Calculated properties

At the r2SCAN+SOC level, Pt substituting for Ir in YIrSn [Pnma] (1 in 8) shows a density of states within about 0.4 eV of the Fermi level of 0.529 states/eV per atom. According to TM, Au₆In₃Sb₂ (gold indium antimonide) [P2₁/c] has a density of states within about 0.4 eV of the Fermi level of 0.335 states/eV per atom. According to r²SCAN, Zn substituting for Al in Rh5Al [Cmmm] (1 in 6) has a density of states within about 0.4 eV of the Fermi level of 1.102 states/eV per atom. At the PBEsol level, RhNi₃Al₄ intermetallic [P4/mmm] shows a density of states within about 0.4 eV of the Fermi level of 0.469 states/eV per atom.